{"formula": "ordered InAs₀.₂₅Sb₀.₇₅", "sg": "Pmm2", "case": "Hᵢ⁰ center, 32-atom supercell, elemental reference states", "xc": "optPBE-vdW", "remark": "doubtful: it includes the strain energy of another functional's geometry", "defect formation energy [eV]": 1.49}
{"formula": "Hf₂ZrNi₄Si₄", "sg": "C2/m", "case": "V_Hf⁰ center, 33-atom supercell, elemental reference states", "xc": "GGA-PBEsol", "defect formation energy [eV]": 4.29}
{"formula": "In₅GaP₂Sb₄", "sg": "Pmm2", "case": "V_In⁰ center (site 5 of 5), 24-atom supercell, elemental reference states", "xc": "DFT-LDA", "defect formation energy [eV]": 2.65}
{"formula": "Y3NbRu4", "sg": "P4/mmm", "case": "neutral Ru-on-Nb antisite, 32-atom cell, from the pure elements", "xc": "SevenNet-l3i5 (machine-learned potential)", "defect formation energy [eV]": 1.54}
{"formula": "TaMoS₃Se", "sg": "P3m1", "case": "Se_S⁰ center (site 4 of 6), 36-atom supercell, elemental reference states", "xc": "r2SCAN+D3(BJ)", "defect formation energy [eV]": 0.39}
{"formula": "HfZrSbAs", "sg": "P3̄m1", "case": "Sbᵢ⁰ center, 32-atom supercell, elemental reference states", "xc": "r²SCAN", "defect formation energy [eV]": 4.83}
{"formula": "BeZnTe₂", "sg": "Cm", "case": "V_Te⁰ center (site 1 of 4), 32-atom supercell, elemental reference states", "xc": "GGA-PBEsol", "defect formation energy [eV]": 3.29}
{"formula": "RuCu₂O₅", "sg": "C2/m", "case": "Cu_Ru⁰ center, 32-atom supercell, elemental reference states", "xc": "vdW-DF-cx", "remark": "doubtful: it includes the strain energy of another functional's geometry", "defect formation energy [eV]": 3.92}
{"formula": "TaNbCu₃Al₃", "sg": "P4mm", "case": "V_Cu⁰ center (next to 4 Al, 4 Cu and 4 Nb), 32-atom supercell, elemental reference states", "xc": "MACE-MPA-0 (machine-learned potential)", "defect formation energy [eV]": 1.33}
{"formula": "hexagonal LaH3O3", "sg": "P63/m", "case": "neutral H vacancy, 28-atom cell, from the pure elements", "xc": "SevenNet-0 (machine-learned potential)", "defect formation energy [eV]": 2.25}
{"formula": "LaY₃As₄", "sg": "Cmmm", "case": "Asᵢ⁰ center, 48-atom supercell, elemental reference states", "xc": "DFT-LDA", "remark": "doubtful: it includes the strain energy of another functional's geometry", "defect formation energy [eV]": 1.89}
{"formula": "InGa₃Al₃Sb₇", "sg": "Imm2", "case": "Gaᵢ⁰ center, 28-atom supercell, elemental reference states", "xc": "HSE", "remark": "doubtful: it includes the strain energy of another functional's geometry", "defect formation energy [eV]": 1.95}
{"formula": "Ag₃Al₅", "sg": "P2/m", "case": "Alᵢ⁰ center, 32-atom cell, Ag-rich growth conditions", "xc": "HSE", "remark": "doubtful: it includes the strain energy of another functional's geometry", "defect formation energy [eV]": 2.69}
{"formula": "InAlB₂N₄", "sg": "Pmm2", "case": "V_B⁰ center, 32-atom supercell, elemental reference states", "xc": "r²SCAN", "defect formation energy [eV]": 4.83}
{"formula": "SnGe6Se3Te4", "sg": "Cm", "case": "neutral Te vacancy (site 1 of 4), 42-atom cell, from the pure elements", "xc": "r2SCAN+rVV10", "defect formation energy [eV]": 2.51}
{"formula": "Pb4S3Se", "sg": "Cmmm", "case": "neutral S-on-Pb antisite (next to 4 S and 2 Se), 32-atom cell, from the pure elements", "xc": "HSE", "remark": "doubtful: it includes the strain energy of another functional's geometry", "defect formation energy [eV]": 2.72}